First-principles data

| Crystal | Case | Functional | Remark | Activation barrier from the adsorbed reactant [eV] |
|---|---|---|---|---|
| the reaction Ru(dmbd)(CO)3* → Ru(CH3C(CH)C(CH2)CH3)(CO)3* + H* on Ru(10-15) precovered with 5.9 CO per nm² | 1.69 nm² cell, dmbd: 2,3-dimethylbutadiene | r2SCAN+rVV10//rev-vdW-DF2 | the same calculation in rev-vdW-DF2 missed its lab check on clean surfaces' barriers | 0.79 |
| decomposition step of surface-bound cyclic CH$_2$CH$_2$CHCHCH$_2$CHCHCH to cyclic CCH$_2$CH$_2$CHCHCHCH$_2$CH plus adsorbed H on Ir(100) | - | rev-vdW-DF2 | this method missed its lab check | 0.56 |
| the reaction Mo(CH2CHCH2)Cp(CO)2* → Mo(CH2CHCH2)(CO)2* + (Cp)* on Mo(321) precovered with 1.8 CH2CHCH2 per nm² | 1.67 nm² cell | r2SCAN+rVV10//rev-vdW-DF2 | the same calculation in rev-vdW-DF2 missed its lab check on clean surfaces' barriers; the layer rearranges into a higher form than its reference, and a lower one may exist; an adsorbate's ring lies on the surface, and has nearly left its metal; the search may have missed a lower arrangement of the layer | 0.69 |